Task: estimate the r²SCAN+rVV10 result for the reaction Ru(EtCp)2 → C14H17Ru* + H* (by C-H scission; Ru(EtCp)2 = bis(ethylcyclopentadienyl)ruthenium) at a full inhibitor layer of phenylphosphonic acid (bound by PhPO3H2 → PC6H6O3* + ½ H2; 1.9 per nm²) on clean Ru(0001) (A = 1.57 nm² per cell).
Answer: reacting C-H distance at the transition state 1.63 Å, reacting H-Ru distance at the transition state 1.65 Å and reacting C-Ru distance at the transition state 2.25 Å